DFT results

1. Ga4SnSb2Te [I-42m], at 8 GPa: PET-OMat-S (machine-learned potential) volume per atom 27 Å³/atom
2. Ga₂PAs [P3m1, trigonal], biaxial ε∥ = -1%, (0001) plane: r2SCAN meta-GGA unit cell dimension a 3.877 Å, unit cell dimension c 6.485 Å, density 4.826 g/cm^3, average nearest-neighbor distance 2.377 Å, shortest P nearest-neighbour distance 2.366 Å, longest P–X distance (X = first-shell neighbor) 2.370 Å
3. Ru₂RhNiAl₄ [Pmm2, orthorhombic], -2% [100] uniaxial strain: HISS average DOS within approximately ±0.2 eV of the Fermi level 0.140 states/eV per atom, strain energy Es 5.620 meV per atom, uniaxial stress (tension positive) -7.040 GPa
4. Hf₂WRu [P4/mmm, tetragonal]: r2SCAN meta-GGA average DOS within approximately ±0.2 eV of the Fermi level 0.740 states/eV per atom, mean carrier speed at the Fermi energy 5.569 10⁵ m/s, direction-averaged Drude plasma frequency 6.615 eV, ħω_p,ab 6.901 eV, c-axis Drude plasma frequency 6.003 eV, orientationally averaged ρλ figure of merit 7.608 10⁻¹⁶ Ω m²
5. PbSn₄Te₅ [R3̄m, rhombohedral]: DFT (PBEsol) volume per atom 32 Å³/atom
6. CuPt-type InGaP₂: r2SCAN meta-GGA volume per atom 23 Å³/atom
7. brownmillerite Ba₂In₂O₅, +2% biaxial strain in (001), no Poisson relaxation: DFT (PBEsol) strain energy Es 9.548 meV per atom, average in-plane normal stress (+ tensile, − compressive) 4.339 GPa
8. Al5PBi2Sb2 [R3m], +1.6% biaxial strain in the (0001) plane: HISS volume per atom 29 Å³/atom
9. As4Se3Te3 [Cm]: r2SCAN+D3(BJ) ΔEf -0.1 eV atom⁻¹
10. MgTiTeO₆ [P312, trigonal]: HSE06 hybrid DFT me* 0.70 m₀
11. Ba4SiP [P4/mmm]: DFT-LDA average DOS within approximately ±0.2 eV of the Fermi level 0.818 states/eV per atom
12. Cs₂Pb₂I₂Cl₃Br [Amm2, orthorhombic]: PET-OMat-S (machine-learned potential) lowest optical-branch frequency at the BZ center (negative for an imaginary mode) 10.61 1/cm